Computed values

crystal & case & functional & remark & reaction threshold energy from thermochemistry at 0 K [eV] \\
\hline
gas-phase reaction e + Ru(CO)2(N2) → N2⁺ + Ru(CO)2 + 2e & - & CCSD(T)//ωB97X-D3(BJ) & not checked against measurements & 16.37 \\
gas-phase dissociative ionization e⁻ + MoCl5(NHMe2) → MoCl5 + HNMe2⁺ + 2 e⁻ & - & ωB97M-V//ωB97X-D3(BJ) & not checked against measurements & 9.37 \\
the gas-phase dissociative ionization e⁻ + PtO(OH)2 → PtO(OH) + OH⁺ + 2 e⁻ & - & B2GP-PLYP-D3(BJ)//ωB97X-D3(BJ) & not checked against measurements; spin-contaminated & 15.58 \\
gas-phase dissociative electron attachment e⁻ + HfCp2 → HfCp⁻ + Cp & - & B2GP-PLYP-D3(BJ)//ωB97X-D3(BJ) & not checked against measurements; a ground state's spin is unsure; spin-contaminated & 4.48 \\
gas-phase dissociative electron attachment e⁻ + Zr(NHMe)(OMe)3 → Zr(NHMe)(OMe)2 + OCH3⁻ & - & B2GP-PLYP-D3(BJ)//ωB97X-D3(BJ) & not checked against measurements & 3.41 \\
F-atom loss on electron ionization of gaseous MnF4 (products: MnF3⁺ + F + 2 e⁻) & - & PBE0-D3(BJ)//ωB97X-D3(BJ) & not checked against measurements & 14.00 \\
the gas-phase dissociative electron attachment e⁻ + Si(iPr)F3 → Si(iPr)F2⁻ + F & - & CCSD(T)//ωB97X-D3(BJ) & not checked against measurements & 5.37 \\
gas-phase dissociative ionization e⁻ + Y(EtCp) → Y⁺ + EtCp + 2 e⁻ & - & B2GP-PLYP-D3(BJ)//ωB97X-D3(BJ) & not checked against measurements; a ground state's spin is unsure & 10.31 \\
dissociative ionization of gaseous WCl5(SH) by electron impact to give rearranged WCl4(SH)⁺, neutral Cl and 2 outgoing electrons & - & ωB97M-V//ωB97X-D3(BJ) & not checked against measurements & 9.80 \\
Br-atom loss on electron ionization of gaseous C2F3Br (products: C2F3⁺ + Br + 2 e⁻) & parent molecule: bromotrifluoroethylene & ωB97M-V//ωB97X-D3(BJ) & a ground state's spin is unsure & 13.35 \\
H⁻ + C2HF3⁺ ion-pair channel of gas-phase CHF2CHF under electron impact & parent molecule: 1,2,2-trifluoroethyl radical & ωB97M-V//ωB97X-D3(BJ) & not checked against measurements & 10.88 \\
dissociative ionization of gaseous P(SiH3) to P + SiH3⁺ + 2 e⁻ by electron impact & - & ωB97M-V//ωB97X-D3(BJ) & not checked against measurements & 10.69 \\
H-atom loss on electron ionization of gaseous IrH2Cl (products: IrHCl⁺ + H + 2 e⁻) & - & PBE0-D3(BJ)//ωB97X-D3(BJ) & not checked against measurements & 11.99 \\
O-atom loss on electron ionization of gaseous AsOI (products: AsI⁺ + O + 2 e⁻) & - & r2SCAN-D4//ωB97X-D3(BJ) & not checked against measurements & 13.53 \\
gas-phase dissociative ionization e⁻ + SnMeBr2 → SnBr2 + CH3⁺ + 2 e⁻ & - & ωB97M-V//ωB97X-D3(BJ) & not checked against measurements & 10.77 \\
gas-phase dissociative ionization e⁻ + EtCpH → C6H7⁺ (SMILES [CH2]C1=CC=CC1) + CH3 + 2 e⁻ & parent molecule: 1-ethylcyclopentadiene & r2SCAN-D4//ωB97X-D3(BJ) & - & 9.54 \\